Simulation summary

Calculations on Tl2CN2 in P-1 with r²SCAN+rVV10 yield a CBM effective mass of 0.71 m_0.
With r²SCAN, we obtain for BiCl6CuTl2 in I4mm a r2SCAN-calculated gap in the absence of spin-orbit effects of 1.20 eV.